First-principles data

Formula, Symmetry, System, Functional, Remark, Result
Sc2LaNO2, "P-3m1, trigonal", "(11-20) surface, 6.4 Å film", SevenNet-l3i5 (machine-learned potential), -, surface energy 1.04 J/m²
Y2Ir3Zn intermetallic, "R-3m, rhombohedral", "neutral oxygen interstitial, 24-atom cell", r2SCAN, -, density of states within about 0.4 eV of the Fermi level 0.605 states/eV per atom
MgAu5Al intermetallic, "P4/mmm, tetragonal", "neutral gold-site vacancy (11-fold site), 28-atom cell, from the pure elements", rev-vdW-DF2, doubtful: it includes the strain energy of another functional's geometry, formation energy 0.87 eV
SiSe, "Cmc2_1, orthorhombic", "nanosheet, 2 layers", LDA, -, electron effective mass 0.41 electron masses